Computed values

perovskite SrTiO3:Ca,Zr (2 Ca_Sr + 2 Zr_Ti per 8 f.u.), one quasirandom arrangement, vanishing stress tensor, sp. gr. P1, pseudocubic directions labeled so that a ≤ b ≤ c | PBEsol on r2SCAN+rVV10 geometries (remark: not checked against measurements) | mean Born effective charge of Ca along a: 2.55 e | mean Born effective charge of Ca along b: 2.48 e | mean Born effective charge of Ca along c: 2.54 e | mean Born effective charge of Sr along a: 2.51 e | mean Born effective charge of Sr along b: 2.53 e | mean Born effective charge of Sr along c: 2.57 e